Crystal; Space group; System; Theory; Ground-state partial charge on zinc from Bader analysis [e]; Δq_Bader(Zn) relative to the pristine bulk [e]
zinc oxide (ZnO); -; substitutional Se impurity at the O site (Se_O), charge 0, atom: Zn with 3 O at 1.96 to 1.97 Å and 1 Se at 2.33 Å, 2.3 Å from the defect; DFT (r2SCAN); 1.15; -0.12
IGZO (InGaZnO4); P2/m, No. 10; substitutional Sb impurity at the Ga site (Sb_Ga), Ga and Zn ordered in rows, charge +2, atom: Zn with 5 O at 1.93 to 2.46 Å, 3.3 Å from the defect; DFT (r2SCAN); 1.32; -0.01